DFT results

r2SCAN + Kubo-Greenwood on PBEsol geometries gives randomly placed Al atoms on Si sites in TiSi2 in Fddd (11.9 per 100 lattice sites, or 18% of the Si sites, atoms at rest, averaged over directions) a residual electrical resistivity of 29.4 micro-ohm cm and a ρ$_{res}$/c (c = defect concentration) of 2.5 μΩ cm per % of sites. r2SCAN + Kubo-Greenwood on PBEsol geometries predicts that random substitution of nitrogen by fluorine in ZrN in Fm$\bar{3}$m, #225 (2.9 defects per 100 lattice sites, i.e. 6% of the N sublattice, static lattice, directionally averaged) has a residual electrical resistivity of 25.0 micro-ohm cm and a ρ$_{res}$/c (c = defect concentration) of 8.7 μΩ cm per % of sites. r2SCAN + Kubo-Greenwood on PBEsol geometries gives randomly placed Nb atoms on Al sites in Al in Fm-3m (2.9 per 100 lattice sites, atoms at rest, averaged over directions) a residual electrical resistivity of 19.1 micro-ohm cm and a ρ$_{res}$/c (c = defect concentration) of 6.6 μΩ cm per % of sites. LDA + Kubo-Greenwood on PBEsol geometries gives amorphous Ni30Al45N25 (melt-quenched, atoms at rest) (remark: the same calculation in r2SCAN missed its lab check on glasses; the true value may be far higher, owing to localization; its elements have begun to separate, so it may depend on the cell's size; not fully relaxed; a learned potential made the glass) a residual electrical resistivity of 337 micro-ohm cm. PBEsol + Kubo-Greenwood predicts that randomly placed Cl atoms on Al sites in CuAl2 in I4/mcm (11.9 per 100 lattice sites, or 18% of the Al sites, atoms at rest, averaged over directions) (remark: the lattice partly rebuilt itself on relaxing; a cell changed shape, which a film might not allow) has a residual electrical resistivity of 114 micro-ohm cm and a ρ$_{res}$/c (c = defect concentration) of 9.6 μΩ cm per % of sites. PBEsol + Kubo-Greenwood gives Si lattice sites left vacant at random in CoSi$_2$ in Fm$\bar{3}$m, #225 (Mott two-current model, 12.1 in every 100 lattice sites, equivalent to 18% of Si sites, spins initialized ferromagnetically, lattice vibrations neglected, direction-averaged) (remark: spin mixing could raise it; the true value may be far higher, owing to localization; the lattice partly rebuilt itself on relaxing; a cell changed shape, which a film might not allow; not fully relaxed) a residual electrical resistivity of 267 micro-ohm cm and a ρ$_{res}$/c (c = defect concentration) of 22 μΩ cm per % of sites. LDA + Kubo-Greenwood on PBEsol geometries gives disorder due to antisite defects in CoAl in Pm$\bar{3}$m, #221 (LRO parameter S = 0.00 (S = 1 ordered, S = 0 random), ferromagnetic starting moments, static lattice, direction-averaged, two-current model with spin channels in parallel) (remark: not checked against measurements; spin mixing could raise it; the lattice partly rebuilt itself on relaxing; a cell changed shape, which a film might not allow) a residual electrical resistivity of 152 micro-ohm cm. r2SCAN + Kubo-Greenwood on PBEsol geometries predicts that random substitution of tungsten by zirconium in W in Im$\bar{3}$m, #229 (concentration of 6.0 per 100 host sites, no thermal vibrations, isotropic average) (remark: spin-orbit coupling, which is left out, would probably raise it) has a residual electrical resistivity of 9.9 micro-ohm cm and a ρ$_{res}$/c (c = defect concentration) of 1.7 μΩ cm per % of sites.